First-principles data

formula & system & method & remark & result \\
\hline
adsorption system of TiI4 on hydroxylated TiO2(001) (anatase), 4.7 terminal OH nm^-2 & non-dissociative adsorption, θ = 0.78 nm⁻² & r2SCAN+rVV10 & the real surface's reconstruction is left out & shortest I_ads–Ti_surf bond distance 3.08 Å; shortest Ti_ads–O_surf bond distance 1.96 Å; d_min(H···I) for O-H···I hydrogen bonds donated by the surface 2.56 Å; largest change in I–Ti bond distance upon adsorption 0.265 Å \\
CH3I adsorbed on Si-terminated C49-TiSi2(021) (axes a < c < b) & - & rev-vdW-DF2 & - & smallest bond length between I of the adsorbate and Ti of the surface 2.93 Å; smallest bond length between I of the adsorbate and Si of the surface 3.03 Å; C–H bond length in the adsorbate 1.09 Å; C–I bond length in the adsorbate 2.22 Å \\